| Crystal | Symmetry | Case | Theory | Remark | Result |
|---|---|---|---|---|---|
| cobalt aluminide | Pm-3m, #221 | under uniaxial tension along [110], all other stress components relaxed | r2SCAN meta-GGA | run without spin, though a magnetic state lies lower at the highest stress; past the first instability in r2SCAN | stored elastic energy at 12.5% elongation 154.5 meV per atom; stored elastic energy at 15% elongation 211.1 meV per atom; stored elastic energy at 17.5% elongation 272.1 meV per atom; stored elastic energy at 20% elongation 336.2 meV per atom; stored elastic energy at 22.5% elongation 402.1 meV per atom; stored elastic energy at 25% elongation 468.5 meV per atom |
| cadmium sulfide | F-43m, #216 | under (111)[11-2] shear, all other stress components relaxed | r2SCAN meta-GGA | - | energy increase ΔE relative to the unsheared crystal at 42% shear strain 94.2 meV per atom; energy increase ΔE relative to the unsheared crystal at 43.5% shear strain 99.1 meV per atom; energy increase ΔE relative to the unsheared crystal at 45.5% shear strain 105.8 meV per atom; energy increase ΔE relative to the unsheared crystal at 49% shear strain 115.9 meV per atom |